Computed values

Within rev-vdW-DF2, the reaction HCOOH* → COOH* + H* on Mo(110) precovered with 10.7 F per nm² (1.12 nm² cell) (remark: this method missed its lab check on clean surfaces' barriers; the layer has a lower arrangement that the search missed; the barrier may be too high, as the path starts above the reactants' lowest state; the layer rearranges into a higher form than its reference, and a lower one may exist) is found to have a transition-state destabilization relative to the clean surface, both energies referenced to the gas (positive = less stable) of 0.32 eV.
Within r²SCAN + SOC, NiAs-type IrSn in P63/mmc (remark: not checked against measurements) is found to have a total Fermi surface area, summed over both spins of 26.8 Å⁻², an average carrier speed at the Fermi level of 8.48 ×10⁵ m/s and a density of states at the Fermi level of 0.403 states/(eV atom).
wurtzite Al0.75Sc0.25N with Ga on 8.33% of the cation sites ((0001) film at 0% biaxial strain, one quasi-random Al32Sc12Ga4N48 cell) was studied in r²SCAN (remark: the same calculation in r2SCAN+rVV10 missed its lab check), where its electromechanical coupling coefficient k_t² equals 13.3 %.
The reaction Si-O + H2O → Si-OH + H-O of one molecule with one Si-O bond in amorphous phase of Al2SiO5 (at one 1.61 Å bond picked for a low transition state, with the attacked Si bonded to 4 O, and the leaving O to 1 Si and 1 Al at an angle of 122° to the bond, in the product) was studied in r²SCAN+rVV10 (remark: a learned potential made the glass; other bonds change too; the attacked bond doesn't fully break), where its Bader charge on the attacked Si atom equals 3.25 e, its Bader charge of the leaving oxygen equals -1.49 e, its q_Bader(O of the molecule) equals -1.49 e and its q_Bader(transferred H) equals 0.66 e.
Within ωB97X-D3(BJ), gaseous MoI4⁺ (doublet, cation of: molybdenum tetraiodide) is found to have a ZPE of 0.092 eV, a lowest harmonic frequency of 43 1/cm and a highest harmonic vibrational frequency of 336 1/cm.
The reaction Ge2H6(g) → GeH3* + GeH3* (dissociative adsorption; GeH3 goes to the Ge atom and GeH3 to the Si atom) at the two atoms of one dimer (bare Si and bare Ge) on otherwise H-covered Si0.75Ge0.25(001)-2×1, strained to the lattice of Si (−1.0%) (2.36 nm² cell) was studied in transition-state theory on RPBE//r²SCAN+rVV10 (remark: r2SCAN+rVV10 missed its lab check on barriers; one random arrangement of the alloy), where its base-10 logarithm of the per-site rate (s⁻¹, per free site) of barrier crossing from the gas at 1 Torr and 400 °C equals -4.7, its base-10 logarithm of the per-site rate (s⁻¹, per free site) of barrier crossing from the gas at 1 Torr and 600 °C equals -3.2, its base-10 logarithm of the per-site rate (s⁻¹, per free site) of barrier crossing from the gas at 1 Torr and 800 °C equals -2.2 and its base-10 logarithm of the per-site rate (s⁻¹, per free site) of barrier crossing from the gas at 1 Torr and 1000 °C equals -1.5.
Within transition-state theory on r²SCAN+rVV10, one CO2 molecule in amorphous SiO2 of ordinary density, built by bond switching (remark: not checked against measurements; the glass is a bond-switching model; may hold only below about 10^4 Pa; uncertain by an order of magnitude or more; a real film may be far more permeable) is found to have a log10 P (P in mol m⁻¹ s⁻¹ Pa⁻¹, dilute gas, 25 °C, median of 5 cells) of -26.3.
The v(Ga)–v(O) complex in InGaZnO4 (IGZO) in P2/m (net charge -1, row-wise ordering of Ga and Zn, O lattice site surrounded by 2 Ga (d = 1.88–2.15 Å) and 2 Zn (d = 1.97 Å)) was studied in r²SCAN (remark: such values missed their lab check, which had only other elements), where its initial-state Ga 2p core-level binding energy shift relative to the pristine crystal for an atom 2.7 Å from the defect center equals -0.15 eV, its initial-state EB(defective) − EB(pristine) for Zn 2p, averaged over 2 atoms 2.7 Å from the defect center equals 0.81 eV, its initial-state EB(defective) − EB(pristine) for Zn 2p, averaged over 2 atoms 3.3 Å from the defect center equals -0.92 eV, its initial-state Ga 2p core-level binding energy shift relative to the pristine crystal for an atom 3.5 Å from the defect center equals -0.69 eV and its initial-state EB(defective) − EB(pristine) for Zn 2p, averaged over 2 atoms 4.1 Å from the defect center equals -0.69 eV.
The ligand transfer F* + AlCl(CH3)2 → Cl* + AlF(CH3)2, which hands Cl to a top Al atom (originally bonded to 3 O and 3 F; already with 2 Cl in place of as many F) on fluorinated α-phase Al2O3(0001) with 15.3 F per square nanometre (simulation cell with a 1.37 nm² cross-section parallel to the surface) was studied in RPBE//r²SCAN+rVV10 (remark: not checked against measurements; a surface atom is also pulled from its site; the product has a lower form), where its energy of the separated products relative to the separated reactants equals 0.27 eV and its product desorption energy equals 0.78 eV.
Within LAK, interstitial O in a stack of amorphous ZrO2 sandwiched between TiN(001) electrodes (N = 8.6×10¹³ cm⁻², 1.9 Å from the electrode's outermost plane at interface 1) (remark: one site in one model; includes another atom's leaving its site; includes a wider rearrangement of the stack; the oxide holds a little charge at the Fermi level; only its sign was checked against measurements) is found to have a ΔΦB,n (> 0 when the effective work function increases) of 0.08 eV.
perovskite SrTiO3 with 1 Ga for Ti and 1 interstitial H in 4 formula units (lowest arrangement found, stress-free, space group Pm, pseudocubic axes a ≤ b ≤ c, single domain at 0 K and fixed strain) was studied in LDA (remark: the same calculation in r2SCAN+rVV10 missed its lab check; the cell is polar, so this may be a frozen ferroelectric's response; omits the quantum motion that keeps real SrTiO3 non-polar), where its relative permittivity εr in the c direction from the D–E chord between ±1 MV/cm equals 86.4, its polarization change ΔP along c under an applied field of 1 MV/cm equals 7.56 μC/cm² and its energy stored per unit volume in a 1 MV/cm field parallel to c equals 3.38 J/cm³.
Hf0.5Zr0.5O2:Ca (Pca2₁, 3.12% cation-site substitution, 1.56% of O sites vacant for charge balance) ((001) thin film, in-plane biaxial strain +2%, one Zr16Hf15CaO63 quasirandom supercell, homogeneous ferroelectric switching along the polar/spacer layer-exchange path) was studied in r²SCAN+rVV10, where its mean anion displacement between the two polarization states, relative to the cations equals 0.496 angstrom and its Z* of an anion averaged over its travel equals -1.88 e.
Within ωB97M-V/C-PCM//B3LYP-D4, Ge–Si oxidation by HO2⁻(aq) in SiGe modeled as the GeH2(SiH3)-SiH3 cluster (2 more waters included explicitly, 1 mol dm⁻³ etchant, oxidation proceeds stepwise) (remark: this method missed its lab check; the vibrations don't confirm a saddle) is found to have a Gibbs free energy of the first transition state (Si-O bond formation) relative to the separated reactants at 25 °C of 30.3 kJ/mol.
gaseous SnHEt2 (name: diethylhydridotin) was studied in ωB97X-D3(BJ), where its ZPE equals 3.721 eV.
the reaction Ta(N(CH3)2)3N* → Ta(N(CH3)2)2N* + N(CH3)2* on N-terminated ε-TaN(10-11) was studied in r²SCAN+rVV10//rev-vdW-DF2 (remark: the same calculation in rev-vdW-DF2 missed its lab check), where its reaction barrier measured from the adsorbed reactant equals 0.29 eV.
wurtzite AlN co-doped with Mg (25% of cation sites) and Ta (12.5% of cation sites) ((0001) film, +2% biaxial strain, one Al30Mg12Ta6N48 SQS) was studied in r²SCAN (remark: the same calculation in r2SCAN+rVV10 missed its lab check), where its electromechanical coupling coefficient k_t² equals 27.3 %.
Within r²SCAN on r²SCAN+rVV10 geometries, intact adsorbed SO2 on clean NiAl(110) (θ = 1.08 nm⁻²) is found to have a work function with the adsorbate present of 5.01 eV.
One H2O molecule in porous OSG low-k dielectric (SiCOH) with Si:CH3 = 3:2 (represented by Si27C18O45H54) (guest in the most stable position of one cell, its centre 2.69 Å from the nearest atom of the empty glass, nearest guest–host pair H–O at 1.99 Å) was studied in PBE0-D3(BJ) on r²SCAN+rVV10 geometries (remark: not checked against measurements; the glass is a bond-switching model), where its energy of solution from the gas phase (negative if energetically favourable) equals -0.39 eV.
Within ωB97M-V//ωB97X-D3(BJ), the gas-phase dissociation Ru(PMe3)⁺ → Ru⁺ + PMe3 (remark: not checked against measurements; an atom's spin-orbit lowering may be too small) is found to have a reaction energy for dissociation at 0 K of 2.85 eV.
Within DD-PBE0 on HSE06 geometries, the Mg(Si)–v(Si) complex in 4H-silicon carbide (4H polytype, charge +1, spin 3/2, on the quasi-cubic site of Si and the quasi-cubic site of Si, about C1 symmetry, nucleus: Si with 4 C at 1.84 to 1.89 Å, 1.84 Å from the atom with the most spin) (remark: a state with opposed spins is lower; the ground state is unsure) is found to have a ∫(ρ↑ − ρ↓) dV over the atom's Voronoi cell of 0.010 electrons.
a free pair of neutral molybdenum and barium atoms (lowest-energy spin-unrestricted solution found) was studied in scalar-relativistic PBE0 (remark: unlike r2SCAN's), where its net unpaired electron count at an internuclear distance of 0.5 Å equals 0.00, its net unpaired electron count at an internuclear distance of 1.5 Å equals 2, its net unpaired electron count at an internuclear distance of 1.6 Å equals 2, its net unpaired electron count at an internuclear distance of 1.8 Å equals 2, its net unpaired electron count at an internuclear distance of 2 Å equals 2 and its net unpaired electron count at an internuclear distance of 2.2 Å equals 2.
the gas-phase ligand exchange Cu(P(CH3)3)(acac) + AlH3 → CuH(P(CH3)3) + AlH2(acac) (acac: acetylacetonate) was studied in ωB97X-D3(BJ), where its relative entropy ΔS of the singlet TS in step 2 of 2 at 298 K and 1 bar (separated reactants as zero) equals -175.2 J/(mol K) and its zero-point energy contribution to the transition-state enthalpy relative to the separated reactants (singlet pathway, step 2 of 2) equals 12.4 kJ/mol.
one Mo atom on a substrate-free 1H-MoSe2 single layer with an isolated Se vacancy in the upper atomic plane of Se was studied in rev-vdW-DF2 on r²SCAN+rVV10 geometries (remark: the same calculation in r2SCAN+rVV10 missed its lab check; the top is a crossing of two electronic states), where its energy at the penetration transition state, referenced to the free atom equals -1.42 eV and its saddle-point energy for permeation through the sheet, relative to an adatom on the pristine sheet equals -0.31 eV.
layered hexagonal Al0.75Sc0.25N alloyed with Ga (25% of the cation sublattice), flat layers imposed (zero external stress, random alloy modelled by one Al24Sc12Ga12N48 SQS) was studied in r²SCAN+rVV10, where its effective coordination number of N equals 4.4 and its mean bond distance of N to its bonded neighbours equals 2.005 angstrom.
the reaction CH3CH2CH3* → CH3CH2CH2* + H* on Si-terminated PtSi(011) (axes b < a < c) was studied in rev-vdW-DF2, where its C–H distance in the transition state, breaking bond equals 1.45 angstrom, its transition-state imaginary-mode wavenumber with immobile slab atoms, sign dropped equals 1226 1/cm, its net atomic Bader charges summed over the adsorbate in the transition state equals -0.24 e and its zero-point vibrational energy correction to the forward reaction barrier equals -0.14 eV.
Within r²SCAN on r²SCAN+rVV10 geometries, a Cl atom (in Cl5W; bonded to W; Cl-W 2.32 Å) of reacted WCl6 (split into Cl5W (on Ir and O) and Cl (on Ir)) on (111) surface of iridium with 25% of its fcc hollows occupied by oxygen in a 2×2 superstructure (θ = 0.98 nm⁻²) (remark: other products may be lower) is found to have a Q_Bader of Cl (ground state) of -0.49 e, a final-state partial charge on Cl from Bader analysis, including the charge of the core hole of 0.05 e and an extra electrons in the adsorbate's Bader volumes with the core hole relative to the ground state (overestimate of charge transfer) of 0.89.
H2S/Ge(111)-(2×2) adatom/rest-atom reconstruction (bare) (not dissociated, surface concentration 0.60E14 cm-2) was studied in rev-vdW-DF2//r²SCAN+rVV10 (remark: the same calculation in r2SCAN+rVV10 missed its lab check; at best metastable, as a reacted form is lower in r2SCAN+rVV10), where its adsorption energy, negative when adsorption is favourable equals -0.28 eV.
an unsupported 5-cation-layer slab model of the (111) surface of cubic fluorite CeO2 (Fm-3m) (1 NH3 adsorbed on each surface per 51 Å² cell) was studied in r²SCAN+rVV10 (remark: not checked against measurements; sensitive to the arrangement of H), where its magnitude of the vacuum-level offset between the two faces equals 0.00 eV and its change in ionization potential relative to the bare film (from the bulk VBM, averaged over both surfaces) equals -1.23 eV.
Within B2GP-PLYP-D3(BJ)//ωB97X-D3(BJ), the gas-phase dissociation MoO2Cl2(NMe3) → MoO2Cl(NMe3) + Cl (remark: not checked against measurements) is found to have an energy required to break the bond at T = 0 K of 3.53 eV.
Within r²SCAN+rVV10, single Al atom on unsupported 1H-phase MoSe2 monolayer with one Mo atom removed (at its adsorption site) (remark: this method missed its lab check) is found to have a perpendicular distance from the mid-plane of the sheet of 0.00 angstrom.
Within LAK on r²SCAN geometries, an O atom (bonded to 2 Ga and 1 Zn; to 1 In, 2 Ga and 1 Zn without the defect; 3.93 Å from the defect) at interstitial H (charge +1; as a hydroxyl; nearest metals Ga at 2.3 Å, Zn at 2.4 Å, Ga at 2.7 Å, Zn at 2.9 Å and Ga at 3.6 Å) in amorphous mixed oxide of indium, gallium and zinc in the atomic proportions 1:1:2 (remark: such values missed their lab check; a learned potential made the glass; the sign means little, as η is near 1) is found to have a ¹⁷O quadrupole coupling C_Q (eQV_zz/h) of -4.03 MHz.
Within ωB97M-V with measured sublimation enthalpies and rev-vdW-DF2's formation energy of the solid, the reaction Cu(hfac)(vtms)(g) + 3/2 [AlCl3]2(g) + 7/2 H2(g) → CuAl2(s) + Al(hfac)Cl2(g) + vtms(g) + 7 HCl(g) (hfac: hexafluoroacetylacetonate, vtms: vinyltrimethylsilane, SiC5H12) (remark: this method missed its lab check) is found to have an enthalpy of reaction at 298 K of 6.73 eV.